{"formula": "pristine rhodium (111) substrate", "case": "C atom (bonded to H, 2 C and Ru; C-C 1.49 to 1.50 Å, C-Ru 2.16 Å) of intact adsorbed RuCp2, adsorbed at a surface density of 1.01 × 10¹⁴ per cm²", "xc": "r2SCAN ΔSCF on r2SCAN+rVV10 geometries", "remark": "its lab check passed, but had no case like this; partly dissociated, with a bond stretched by over 18%; at best metastable, as a reacted form is lower", "C 1s BE (vs. EF, one-point calibration to experiment) [eV]": 283.63}
{"formula": "dizinc stannate", "sg": "P4_122, tetragonal", "case": "Si interstitial, best-case growth conditions for incorporation, μ_Si = -3.68 eV with the elemental standard state as zero", "xc": "r2SCAN with HSE06 band edges", "remark": "a lower state may be missing; the guest may have taken a host atom's site; an unsure finite-size correction; not checked against measurements", "defect formation energy at the valence band maximum (q = +4) [eV]": -6.62, "formation energy ΔEf with the Fermi level at the center of the bandgap [eV]": -0.08}
{"formula": "vitreous Si2N2O", "case": "reaction Si-N + H2S → Si-SH + H-N of one molecule with one Si-N bond, before reaction with the molecule nearby, attacked Si[1O, 3N] on a representative 1.73 Å bond, leaving N[3Si] at 108° and 111° to the bond", "xc": "r2SCAN+rVV10", "remark": "a learned potential made the glass", "distance between the attacked Si and the leaving N [Å]": 1.73, "Si(attacked)–S(molecule) distance [Å]": 4.88, "interatomic distance between the reacting molecule's S and the migrating H [Å]": 1.34, "leaving N–transferred H separation [Å]": 4.79}
{"formula": "CH3NH/Pt(111) adsorption system", "xc": "RPBE//rev-vdW-DF2", "remark": "the same calculation in rev-vdW-DF2 missed its lab check", "reaction energy to form it from the gases CH4, NH3 and H2 [eV]": 1.55}
{"formula": "zinc-blende GaAs", "sg": "F-43m", "case": "Te on As's site next to a vacancy of Ga, charge 0, spin 1, about C3v symmetry, nucleus: As with 4 Ga at 2.45 to 2.47 Å, 4.11 Å from the atom with the most spin, mean of 3 alike", "xc": "r2SCAN on HSE06 geometries", "remark": "the ground state is unsure; probably depends on the cell's size", "⁷⁵As nuclear quadrupole coupling constant [MHz]": 7.11, "spin-up minus spin-down electron count in the atom's Voronoi cell [electrons]": 0.032}
{"formula": "cubic boron nitride", "case": "substitutional Mg impurity at the B site, charge +1, spin 1, about C3v symmetry, nucleus: N with 3 B at 1.51 to 1.53 Å and 1 Mg at 1.85 Å, with the most spin, mean of 3 alike", "xc": "hybrid DFT (HSE06)", "remark": "probably depends on the cell's size", "p-projected spin magnetization within the atom's PAW sphere [electrons]": 0.228}
{"formula": "alpha-gallium(III) nitride", "case": "defect pair of a substitutional Zn impurity at the Ga site and the Li interstitial, net charge 0 e", "xc": "DFT (r2SCAN)", "Bader atomic charge at a single N site (distance to defect centre: 1.7 Å) [e]": -1.65, "q_Bader(N) averaged over 2 atoms 2.0 Å from the defect center [e]": -1.61, "q_Bader(Ga) averaged over 4 atoms 2.7 Å from the defect center [e]": 1.58, "q_Bader(N) averaged over 2 atoms 2.9 Å from the defect center [e]": -1.66, "Bader atomic charge at a single N site (distance to defect centre: 3.0 Å) [e]": -1.60, "Bader atomic charge at a single N site (distance to defect centre: 3.1 Å) [e]": -1.62}
{"formula": "transfer of one hydrogen atom from CH3OH* to the surface, leaving CH3O*, on Ru(0001) initially covered with 1.9 Cp rings/nm²", "case": "slab cell with a surface area of 1.59 nm²", "xc": "harmonic transition-state theory on r2SCAN+rVV10//rev-vdW-DF2", "remark": "the same calculation in rev-vdW-DF2 missed its lab check on clean surfaces' barriers; any barrier to entering the layer is left out", "base-10 logarithm of the reaction probability per incident gas molecule at 300 °C, if not blocked by the layer": -0.5}
{"formula": "(0001)-oriented β-Si3N4 with surface concentrations of 6.0 × 10¹⁴ OH/cm² and 6.0 × 10¹⁴ NH/cm²", "case": "C atom (bonded to H, O and 2 C) of intact adsorbed AlMe2(OiPr), adsorbed at a surface density of 0.67 × 10¹⁴ per cm²", "xc": "HSE06 ΔSCF on r2SCAN+rVV10 geometries", "remark": "its lab check passed, but had no case like this; the surface is metastable, as it has a lower form", "C 1s core-level binding energy (CLBE, from the surface's pre-adsorption vacuum level, aligned to one measured peak) [eV]": 291.75}
{"formula": "GeO2 on Ge(001)", "case": "mean line of the regular Ge atoms inside the amorphous GeO2 in a stack", "xc": "PBEsol ΔSCF on HSE06 geometries", "remark": "one small model of the interface; includes this model's interface dipole", "Ge 2p CLS vs. mean BE inside the Ge [eV]": 2.14}
{"formula": "SiH3SiHSiH3 on CH3-covered C54 TiSi2(111) (Si-terminated, initially 10.3 CH3/nm²)", "case": "slab cell with a surface area of 1.36 nm²", "xc": "RPBE//rev-vdW-DF2", "remark": "the same calculation in rev-vdW-DF2 missed its lab check on clean surfaces; the surface itself rearranges; the layer has a lower arrangement that the search missed; may include a further rebuilding of the surface", "formation energy (reference species: SiH4(g), H2(g)) [eV]": 1.81}
{"formula": "(000-1) face of 4H-SiC with one hydrogen atom bonded to every surface carbon atom", "case": "etch step (*Si)3CH + NF2(g) → (*Si)3C• + NHF2(g) (NF2• taking H), A_cell = 0.98 nm²", "xc": "HSE06-D3(BJ)//r2SCAN+rVV10 with a ωB97M-V cluster correction", "remark": "r2SCAN+rVV10 missed its lab check on barriers; on the hexagonally stacked one of this polytype's two terraces; semilocal DFT tends to lower or remove radicals' barriers; the product is barely a minimum", "reverse activation energy relative to the adsorbed products [eV]": 0.15}
{"formula": "TiCl4* → TiCl3* + Cl* on H-precovered, Al-terminated Al3Ti(110) (17.1 H/nm²)", "case": "slab cell with a surface area of 1.4 nm²", "xc": "RPBE//rev-vdW-DF2", "remark": "the search may have missed a lower arrangement of the layer", "apparent activation barrier, referenced to the gas-phase reactant [eV]": 0.12}
{"formula": "polar orthorhombic (Pca21) Hf0.5Zr0.5O2 with La on 6.25% of the cation sites and Ta on 6.25% of the cation sites", "case": "biaxially strained (0%) (001) film, single Hf14Zr14La2Ta2O64 SQS, coherent polarization reversal by exchange of the polar and nonpolar spacer layers", "xc": "r2SCAN+rVV10", "remark": "not checked against measurements", "polarization switching barrier [meV per formula unit]": 43.5, "relative energy of the reversed state (initial state = 0, dopants not redistributed) [meV per formula unit]": -4.5, "½ΔP on switching, c-axis component [μC/cm2]": 51.4}
{"formula": "gallium(III) antimonide", "sg": "F-43m, cubic", "case": "at a constant hydrostatic pressure of 4 GPa", "xc": "DFT (r2SCAN)", "a-axis lattice constant [Å]": 6.005, "observed": "GaSb (zincblende, F-43m) at ambient pressure: a = 6.096 Å (298 K)"}
{"formula": "AlHF adspecies on the Al termination of NiAl(100)", "xc": "optB88-vdW//rev-vdW-DF2", "remark": "the same calculation in rev-vdW-DF2 missed its lab check", "formation energy relative to Al(s) and HF(g) [eV]": -2.82}
{"formula": "amorphous In-Ga-Zn oxide (In:Ga:Zn = 1:4:1)", "case": "O atom (bonded to 3 Ga; 3.87 Å from the defect) at interstitial H (charge -1; as a hydroxyl; nearest metals Ga at 2.4 Å, Ga at 2.7 Å, In at 2.8 Å, In at 3.0 Å and Ga at 3.1 Å)", "xc": "DFT (r2SCAN)", "remark": "such values missed their lab check; a learned potential made the glass; metals trap two of the electrons, and in HSE06 such forms are almost never as stable as charge +1", "nuclear quadrupole coupling constant C_Q of ¹⁷O [MHz]": 4.93, "asymmetry parameter of the nuclear quadrupole interaction": 0.51}
{"formula": "the aqueous cleavage of the Si-H bond of SiH2(GeH3)-H (a cluster model of SiGe) by F⁻ with NH4⁺", "case": "3 further explicit waters, etchant at 1 mol/L, its parts already together, associative path", "xc": "ωB97M-V/SMD//B3LYP-D4", "remark": "this method missed its lab check", "gas-phase electronic term ΔE‡_gas of the Gibbs energy of activation at 25 °C [kJ mol⁻¹]": -12.5, "solvation part of ΔG_act (continuum model, T = 25 °C) [kJ mol⁻¹]": 62.2, "ΔZPVE term in ΔG‡ (25 °C) [kJ mol⁻¹]": -1.9, "thermal enthalpy component of the free energy barrier at 25 °C [kJ mol⁻¹]": 1.3, "-TΔS term in the Gibbs free energy barrier at 25 °C [kJ mol⁻¹]": 45.8}
{"formula": "acetic acid adsorbed on zinc-blende ZnS(110), with one H2S for each top Zn, a third of them split into SH and H", "case": "coverage 0.82 per nm², intact", "xc": "r2SCAN+rVV10", "shortest donor-H-to-acceptor distance in S-H···O hydrogen bonds from the surface [Å]": 1.87, "largest change in carbon-oxygen bond length on adsorption [Å]": -0.032, "largest change in oxygen-hydrogen bond length on adsorption [Å]": 0.022, "largest change in carbon-hydrogen bond length on adsorption [Å]": -0.005}
{"formula": "the gas-phase ligand exchange BH2CH3 + SiH4 → BH3 + SiH3CH3", "xc": "transition-state theory with Eckart tunneling on ωB97M-V//ωB97X-D3(BJ)", "remark": "not checked against measurements", "log₁₀ of the second-order rate constant (cm³ molecule⁻¹ s⁻¹) in the infinite-pressure limit at 100 °C": -24.4, "log₁₀ of the second-order rate constant (cm³ molecule⁻¹ s⁻¹) in the infinite-pressure limit at 200 °C": -22.2, "log₁₀ of the second-order rate constant (cm³ molecule⁻¹ s⁻¹) in the infinite-pressure limit at 300 °C": -20.7, "log₁₀ of the second-order rate constant (cm³ molecule⁻¹ s⁻¹) in the infinite-pressure limit at 400 °C": -19.6}
{"formula": "gas-phase reaction Rh(iPr-amd)(CO)2 + H2 → RhH(CO)2 + HiPr-amd", "case": "iPr-amd: N,N'-diisopropylacetamidinato", "xc": "transition-state theory on PBE0-D3(BJ)", "remark": "not checked against measurements; the saddle lies below the separated products; oxidative addition wasn't searched", "lg(k′/s⁻¹) at 400 °C and 100 Pa coreactant partial pressure, pseudo-first-order": -2.2}
{"formula": "aqueous cleavage of the Si-C bond of SiH-CH2 at a corner of the cage Si4(CH2)6, whose other corners bear H (a cluster model of SiC) by HF", "case": "extra explicit H2O: 3, etchant: 1 mol/L, pathway: direct, no adduct", "xc": "LC-ωPBE-D3(BJ)/SMD//B3LYP-D4", "remark": "this method missed its lab check; the change with temperature is unreliable", "log10 of the Eyring rate constant per bond (s⁻¹) at 80 °C and 1 M etchant": -16.9}
{"formula": "hydroxylated m-HfO2(-111) with 2.3 terminal and 2.3 bridging OH groups per nm²", "case": "reaction O-H* + VO(OiPr)3 → O-VO(OiPr)2* + iPrOH (first ligand exchange), in-plane supercell area 1.31 nm²", "xc": "ωB97M-V//r2SCAN+rVV10", "remark": "not checked against measurements", "reactant adsorption energy (negative if bound) [eV]": -2.79, "net reaction energy including product desorption, from separated reactants to separated products [eV]": -2.62, "reaction energy from separated reactants to adsorbed products, before desorption [eV]": -2.24}
{"formula": "tantalum mononitride", "sg": "P-62m, hexagonal", "case": "substitutional Mg impurity at the Ta site, lowest-energy inequivalent site", "xc": "DFT (r2SCAN)", "QTAIM atomic charge q(Mg) [e]": 1.73, "magnetic moment on the Mg atom [μ_B]": 0, "V_rel [Å³]": -1.1, "nearest Mg–N separation [Å]": 2.19}